Simulation summary

compound; space group; case; theory; result; lab value
LiSbO2; P3m1; at 1 GPa; PBE+D3(BJ); harmonic average of the effective mass of holes over crystal directions 0.346 m0; -
monoclinic Rb2GeSe3; C2/m; -1.6% strain applied along the [001] axis; DFT-LDA; theoretical min. direct gap 1.357 eV; -
orthorhombic titanium palladium silicide (TiPdSi2); Pmc21; biaxial ε∥ = -1%, (010) plane; DFT (PBE); mean atomic volume 14.8 Å³ per atom; -
orthorhombic hafnium zirconium carbide (HfZrC2); Imma; -; PET-OMat-S (machine-learned potential); relative energy vs. R-3m ordering 0.989 meV per atom; -
tetragonal hafnium zirconium oxide (Hf3ZrO8); P-42m; +2.4% (001) biaxial strain, out-of-plane dimension fixed; r2SCAN meta-GGA; theoretical min. direct gap 4.654 eV; -
monoclinic V3S4 (trivanadium tetrasulfide); C2/m; FM state; DFT (PBEsol); "density of states N(E) averaged over approximately EF ± 0.4 eV 0.588 states/eV per atom; spin polarization around the Fermi energy 17.16 %; maximum local spin moment 1.643 μ_B"; -
zinc-blende SiGe; -; -; DFT (PBE); "longitudinal sound velocity vl (polycrystalline) 6.260 km s⁻¹; polycrystalline transverse sound velocity 3.819 km s⁻¹; Debye temperature from elastic constants 447.4 K"; -
orthorhombic sodium yttrium manganese oxide (NaYMnO4); Pbcm; -; PBE+U; "lattice constant a 12.24 Å; unit cell dimension b 5.339 Å; length of lattice vector c 5.235 Å"; -
orthorhombic Ga2AlNP2; Imm2; -; DFT (PBE); effective mass of electrons 0.10 m0; -
rhombohedral ZrMoCN; R3m; -; optB88-vdW; "density of states N(E) averaged over approximately EF ± 0.2 eV 0.392 states/eV per atom; average Fermi velocity 4.766 10⁵ m/s"; -
rhombohedral CrBO3 (chromium borate); R-3c; -; LDA+U; maximum local spin moment 2.848 μ_B; -
trigonal titanium tin sulfide (TiSn2S6); P-3m1; biaxial ε∥ = +2.4%, (0001) plane; PBE+D3(BJ); perpendicular strain ε⊥ along the (0001) normal -1.832 %; -
V2PAsS6; Cm; -; PBE+D3(BJ); "density of states N(E) averaged over approximately EF ± 0.2 eV 0.519 states/eV per atom; spin polarization around the Fermi energy 99.88 %; maximum local spin moment 1.744 μ_B"; -
orthorhombic Sb2BiClI2; Pmc21; -; PBE+D3(BJ); density of states N(E) averaged over approximately EF ± 0.4 eV 0.207 states/eV per atom; -
tetragonal SrTiO3 (STO); P4mm; lattice fixed to that of BaTiO3; GW (G0W0 from PBE); theoretical min. direct gap 4.089 eV; unstrained SrTiO3 (cubic perovskite): smallest direct gap = 3.75 eV (298 K, Gamma-Gamma)
B3N2P; P63/mmc; -; rVV10; K0 97 GPa; -